Relaxed structures from a DFT study of the ligand transfer F* + Si(CH3)4 → CH3* + SiF(CH3)3, which hands CH3 to a top Y atom (originally bonded to 8 F) on YF3(010)

They can include metastable forms and reference structures, such as a clean host or a free molecule. Learned potentials proposed many of the starting structures, and made any amorphous part.

A slab (C4F108H12SiY36), relaxed in r2SCAN+rVV10 with the first 36 atoms held:
161
Lattice="13.0249 0 0 4.3416 12.7437 0 0 0 27.5" pbc="T T F"
F 1.567 1.014 6
F 5.909 1.014 6
F 10.25 1.014 6
F 4.946 4.2 6
F 9.287 4.2 6
F 13.629 4.2 6
F 5.909 7.386 6
F 10.25 7.386 6
F 14.592 7.386 6
F 4.946 10.572 6
F 9.287 10.572 6
F 13.629 10.572 6
F 3.89 0.137 7.216
F 8.231 0.137 7.216
F 12.573 0.137 7.216
F 2.623 3.323 7.216
F 6.965 3.323 7.216
F 11.306 3.323 7.216
F 3.889 6.509 7.216
F 8.231 6.509 7.216
F 12.573 6.509 7.216
F 6.965 9.695 7.216
F 11.306 9.695 7.216
F 15.648 9.695 7.216
Y 4.694 2.387 7.258
Y 9.035 2.386 7.258
Y 13.377 2.387 7.258
Y 6.161 5.572 7.258
Y 10.502 5.572 7.258
Y 14.844 5.572 7.258
Y 4.694 8.758 7.258
Y 9.035 8.758 7.258
Y 13.377 8.758 7.258
Y 6.161 11.944 7.258
Y 10.502 11.944 7.258
Y 14.844 11.944 7.258
F 1.618 1.057 8.571
F 5.962 1.057 8.571
F 10.304 1.058 8.571
F 4.894 4.243 8.57
F 9.235 4.243 8.571
F 13.575 4.245 8.572
F 5.96 7.428 8.571
F 10.303 7.429 8.574
F 14.644 7.43 8.571
F 4.893 10.615 8.571
F 9.234 10.616 8.57
F 13.578 10.612 8.574
F 3.818 2.141 9.386
F 8.165 2.141 9.39
F 12.505 2.144 9.393
F 2.693 5.329 9.388
F 7.035 5.327 9.388
F 11.372 5.329 9.399
F 3.82 8.513 9.392
F 8.159 8.515 9.386
F 12.504 8.511 9.398
F 7.032 11.7 9.388
F 11.378 11.695 9.392
F 15.718 11.701 9.389
Y 2.46 0.833 10.683
Y 6.806 0.828 10.682
Y 11.146 0.835 10.682
F 1.793 3.047 10.687
F 6.136 3.042 10.68
F 10.48 3.05 10.684
Y 4.053 4.016 10.679
Y 8.395 4.019 10.685
Y 12.732 4.022 10.688
F 4.718 6.232 10.685
F 9.059 6.233 10.689
F 13.402 6.232 10.685
Y 2.457 7.207 10.686
Y 6.802 7.203 10.681
Y 11.145 7.205 10.698
F 6.134 9.419 10.684
F 10.475 9.416 10.689
F 14.822 9.42 10.685
Y 4.049 10.39 10.683
Y 8.391 10.393 10.678
Y 12.736 10.383 10.696
F 4.716 12.607 10.686
F 9.06 12.602 10.68
F 13.403 12.602 10.689
F 3.825 2.134 11.971
F 8.161 2.141 11.974
F 12.5 2.149 11.985
F 2.69 5.325 11.967
F 7.03 5.322 11.973
F 11.386 5.334 12.001
F 3.817 8.513 11.981
F 8.165 8.514 11.967
F 12.5 8.511 11.997
F 7.03 11.701 11.976
F 11.377 11.694 11.979
F 15.714 11.702 11.975
F 5.962 1.046 12.794
F 1.617 1.06 12.798
F 10.308 1.069 12.795
F 4.888 4.238 12.79
F 9.246 4.242 12.799
F 13.574 4.248 12.805
F 5.97 7.438 12.794
F 10.301 7.422 12.814
F 14.633 7.425 12.803
F 4.885 10.619 12.798
F 9.228 10.621 12.793
F 13.579 10.603 12.81
F 8.23 0.142 14.142
Y 4.7 2.379 14.104
Y 9.023 2.383 14.105
Y 13.378 2.39 14.114
F 2.634 3.311 14.132
F 6.948 3.309 14.135
Y 6.156 5.57 14.102
Y 10.499 5.571 14.144
Y 14.875 5.561 14.094
F 3.919 6.491 14.12
F 8.215 6.501 14.136
Y 4.691 8.758 14.109
Y 9.011 8.761 14.091
F 6.953 9.699 14.144
F 11.307 9.7 14.149
Y 6.156 11.948 14.109
Y 10.506 11.936 14.11
Y 14.847 11.952 14.102
F 3.887 0.134 14.155
F 12.576 0.142 14.153
F 11.311 3.341 14.19
F 12.569 6.53 14.215
Y 13.382 8.759 14.161
F 15.649 9.694 14.164
F 1.566 1.017 15.372
F 5.912 1.005 15.369
F 10.245 1.02 15.366
F 4.943 4.196 15.366
F 9.227 4.194 15.357
F 13.68 4.194 15.375
F 5.905 7.387 15.368
F 10.169 7.403 15.378
F 14.689 7.362 15.35
F 4.946 10.574 15.37
F 9.284 10.561 15.368
F 13.646 10.613 15.371
H 11.752 8.646 16.432
H 12.189 5.493 16.674
H 13.393 8.164 17.001
H 10.436 5.481 17.052
C 12.396 8.494 17.303
C 11.441 5.573 17.47
H 12.505 9.459 17.802
H 11.59 4.706 18.118
H 9.279 7.951 18.104
Si 11.616 7.194 18.411
C 9.929 7.778 18.966
H 9.994 8.712 19.529
H 13.712 6.558 19.584
H 9.442 7.038 19.606
C 12.731 6.931 19.891
H 12.888 7.861 20.442
H 12.303 6.203 20.584

A slab (C4F108H12SiY36), relaxed in r2SCAN+rVV10 with the first 36 atoms held:
161
Lattice="13.0249 0 0 4.3416 12.7437 0 0 0 27.5" pbc="T T F"
F 1.567 1.014 6
F 5.909 1.014 6
F 10.25 1.014 6
F 4.946 4.2 6
F 9.287 4.2 6
F 13.629 4.2 6
F 5.909 7.386 6
F 10.25 7.386 6
F 14.592 7.386 6
F 4.946 10.572 6
F 9.287 10.572 6
F 13.629 10.572 6
F 3.89 0.137 7.216
F 8.231 0.137 7.216
F 12.573 0.137 7.216
F 2.623 3.323 7.216
F 6.965 3.323 7.216
F 11.306 3.323 7.216
F 3.889 6.509 7.216
F 8.231 6.509 7.216
F 12.573 6.509 7.216
F 6.965 9.695 7.216
F 11.306 9.695 7.216
F 15.648 9.695 7.216
Y 4.694 2.387 7.258
Y 9.035 2.386 7.258
Y 13.377 2.387 7.258
Y 6.161 5.572 7.258
Y 10.502 5.572 7.258
Y 14.844 5.572 7.258
Y 4.694 8.758 7.258
Y 9.035 8.758 7.258
Y 13.377 8.758 7.258
Y 6.161 11.944 7.258
Y 10.502 11.944 7.258
Y 14.844 11.944 7.258
F 1.62 1.058 8.571
F 5.961 1.058 8.57
F 10.304 1.057 8.571
F 4.893 4.244 8.571
F 9.235 4.244 8.571
F 13.576 4.244 8.572
F 5.961 7.428 8.571
F 10.303 7.428 8.572
F 14.644 7.429 8.571
F 4.893 10.615 8.571
F 9.235 10.615 8.571
F 13.577 10.614 8.572
F 3.82 2.143 9.39
F 8.162 2.143 9.389
F 12.505 2.142 9.393
F 2.693 5.328 9.391
F 7.034 5.326 9.392
F 11.375 5.326 9.394
F 3.821 8.513 9.391
F 8.16 8.513 9.388
F 12.503 8.512 9.392
F 7.033 11.7 9.389
F 11.376 11.698 9.389
F 15.718 11.699 9.391
Y 2.463 0.833 10.684
Y 6.804 0.831 10.681
Y 11.146 0.832 10.684
F 1.795 3.046 10.688
F 6.137 3.047 10.687
F 10.478 3.045 10.684
Y 4.052 4.019 10.686
Y 8.396 4.02 10.687
Y 12.734 4.019 10.689
F 4.719 6.233 10.686
F 9.06 6.232 10.682
F 13.402 6.232 10.687
Y 2.462 7.205 10.685
Y 6.803 7.203 10.684
Y 11.145 7.2 10.691
F 6.136 9.418 10.685
F 10.476 9.416 10.687
F 14.82 9.418 10.685
Y 4.051 10.391 10.685
Y 8.391 10.39 10.681
Y 12.733 10.388 10.685
F 4.718 12.606 10.685
F 9.059 12.604 10.681
F 13.403 12.603 10.684
F 3.825 2.141 11.976
F 8.165 2.139 11.972
F 12.5 2.145 11.985
F 2.691 5.329 11.978
F 7.041 5.33 11.984
F 11.38 5.325 11.991
F 3.823 8.514 11.979
F 8.163 8.512 11.974
F 12.503 8.513 11.98
F 7.033 11.7 11.977
F 11.375 11.698 11.975
F 15.719 11.7 11.98
F 1.62 1.057 12.798
F 5.964 1.054 12.794
F 10.306 1.056 12.798
F 9.245 4.242 12.801
F 13.578 4.243 12.803
F 4.892 4.251 12.798
F 5.966 7.429 12.801
F 10.301 7.418 12.801
F 14.648 7.432 12.799
F 4.892 10.618 12.799
F 9.23 10.619 12.793
F 13.58 10.614 12.797
F 8.231 0.129 14.146
Y 4.7 2.388 14.107
Y 9.022 2.377 14.1
Y 13.381 2.387 14.114
F 2.636 3.32 14.142
F 6.95 3.311 14.133
Y 6.165 5.574 14.117
Y 10.51 5.57 14.143
Y 14.85 5.573 14.112
Y 4.695 8.76 14.112
Y 9.03 8.761 14.1
Y 13.376 8.758 14.11
F 6.961 9.697 14.149
F 11.31 9.708 14.142
Y 6.162 11.945 14.111
Y 10.501 11.942 14.108
Y 14.845 11.943 14.113
F 3.892 0.138 14.153
F 12.571 0.14 14.159
F 11.307 3.328 14.186
F 3.892 6.51 14.156
F 8.239 6.51 14.169
F 12.579 6.507 14.151
F 15.649 9.695 14.156
F 1.57 1.013 15.371
F 5.914 1.012 15.368
F 10.238 1.014 15.371
F 4.954 4.201 15.374
F 9.225 4.181 15.354
F 13.667 4.186 15.373
F 5.908 7.39 15.371
F 10.267 7.429 15.352
F 14.589 7.387 15.374
F 4.947 10.574 15.371
F 9.285 10.57 15.367
F 13.631 10.57 15.372
H 11.219 4.538 16.626
H 11.687 6.248 16.908
H 8.231 5.835 16.962
C 11.455 5.292 17.384
H 8.844 7.368 17.59
H 12.372 4.945 17.866
C 8.58 6.344 17.863
H 9.152 3.158 18.244
Si 10.039 5.44 18.614
H 7.746 6.389 18.568
C 9.51 3.716 19.112
H 10.337 3.153 19.549
H 8.701 3.742 19.847
H 11.005 7.383 19.824
C 10.644 6.392 20.108
H 11.465 5.872 20.607
H 9.846 6.53 20.841

A slab (C4F108H12SiY36), relaxed in r2SCAN+rVV10 with the first 36 atoms held:
161
Lattice="13.0249 0 0 4.3416 12.7437 0 0 0 27.5" pbc="T T F"
F 1.567 1.014 6
F 5.909 1.014 6
F 10.25 1.014 6
F 4.946 4.2 6
F 9.287 4.2 6
F 13.629 4.2 6
F 5.909 7.386 6
F 10.25 7.386 6
F 14.592 7.386 6
F 4.946 10.572 6
F 9.287 10.572 6
F 13.629 10.572 6
F 3.89 0.137 7.216
F 8.231 0.137 7.216
F 12.573 0.137 7.216
F 2.623 3.323 7.216
F 6.965 3.323 7.216
F 11.306 3.323 7.216
F 3.889 6.509 7.216
F 8.231 6.509 7.216
F 12.573 6.509 7.216
F 6.965 9.695 7.216
F 11.306 9.695 7.216
F 15.648 9.695 7.216
Y 4.694 2.387 7.258
Y 9.035 2.386 7.258
Y 13.377 2.387 7.258
Y 6.161 5.572 7.258
Y 10.502 5.572 7.258
Y 14.844 5.572 7.258
Y 4.694 8.758 7.258
Y 9.035 8.758 7.258
Y 13.377 8.758 7.258
Y 6.161 11.944 7.258
Y 10.502 11.944 7.258
Y 14.844 11.944 7.258
F 1.618 1.057 8.571
F 5.962 1.056 8.571
F 10.304 1.058 8.571
F 4.893 4.243 8.57
F 9.235 4.243 8.571
F 13.575 4.245 8.572
F 5.96 7.429 8.571
F 10.303 7.429 8.574
F 14.644 7.43 8.571
F 4.892 10.615 8.571
F 9.234 10.616 8.57
F 13.578 10.613 8.574
F 3.818 2.141 9.386
F 8.165 2.14 9.391
F 12.505 2.143 9.392
F 2.693 5.329 9.388
F 7.035 5.327 9.388
F 11.372 5.329 9.399
F 3.82 8.513 9.392
F 8.159 8.515 9.387
F 12.504 8.512 9.399
F 7.032 11.7 9.388
F 11.378 11.696 9.393
F 15.718 11.701 9.389
Y 2.46 0.833 10.683
Y 6.806 0.828 10.683
Y 11.146 0.835 10.682
F 1.793 3.047 10.687
F 6.136 3.042 10.679
F 10.48 3.051 10.684
Y 4.052 4.016 10.679
Y 8.394 4.019 10.685
Y 12.732 4.022 10.687
F 4.718 6.232 10.686
F 9.059 6.233 10.689
F 13.402 6.232 10.683
Y 2.457 7.206 10.686
Y 6.802 7.203 10.681
Y 11.145 7.206 10.697
F 6.133 9.419 10.684
F 10.475 9.417 10.689
F 14.821 9.42 10.685
Y 4.049 10.39 10.683
Y 8.391 10.393 10.679
Y 12.736 10.383 10.697
F 4.716 12.606 10.685
F 9.06 12.603 10.68
F 13.403 12.602 10.689
F 3.825 2.134 11.97
F 8.161 2.143 11.975
F 12.502 2.149 11.984
F 2.69 5.324 11.968
F 7.028 5.323 11.972
F 11.387 5.336 11.999
F 3.814 8.513 11.982
F 8.164 8.516 11.967
F 12.5 8.511 11.999
F 7.029 11.7 11.976
F 11.378 11.694 11.98
F 15.714 11.702 11.975
F 5.962 1.047 12.795
F 1.618 1.06 12.797
F 10.307 1.071 12.795
F 4.889 4.236 12.79
F 9.245 4.242 12.798
F 13.573 4.25 12.805
F 5.969 7.44 12.793
F 10.3 7.424 12.815
F 14.63 7.423 12.802
F 4.885 10.618 12.798
F 9.228 10.621 12.794
F 13.579 10.603 12.811
F 8.23 0.145 14.142
Y 4.699 2.378 14.105
Y 9.026 2.387 14.107
Y 13.379 2.389 14.114
F 2.632 3.31 14.131
F 6.949 3.311 14.139
Y 6.154 5.57 14.102
Y 10.501 5.574 14.14
Y 14.874 5.56 14.094
F 3.92 6.49 14.116
F 8.211 6.502 14.131
Y 4.689 8.758 14.11
Y 9.01 8.761 14.093
F 6.952 9.699 14.145
Y 6.156 11.948 14.11
Y 10.507 11.935 14.112
Y 14.847 11.955 14.103
F 3.887 0.133 14.154
F 12.577 0.143 14.152
F 11.313 3.342 14.186
F 12.566 6.531 14.223
Y 13.384 8.76 14.165
F 11.305 9.698 14.151
F 15.647 9.695 14.165
F 14.699 7.364 15.345
F 1.567 1.017 15.372
F 5.911 1.004 15.37
F 10.249 1.024 15.365
F 4.939 4.196 15.365
F 9.237 4.199 15.359
F 13.679 4.194 15.376
F 5.901 7.387 15.369
F 10.161 7.394 15.381
F 4.943 10.574 15.369
F 9.284 10.562 15.369
F 13.646 10.619 15.372
H 11.776 8.556 16.377
H 12.264 5.415 16.801
H 13.426 8.185 17.007
H 10.497 5.483 17.075
C 12.409 8.487 17.267
C 11.478 5.564 17.548
H 12.461 9.484 17.71
H 9.315 7.973 18.13
H 11.553 4.728 18.248
Si 11.653 7.217 18.428
C 9.97 7.808 18.989
H 10.041 8.748 19.541
H 13.764 6.62 19.59
H 9.487 7.076 19.641
C 12.793 7.013 19.899
H 12.967 7.967 20.403
H 12.373 6.322 20.633
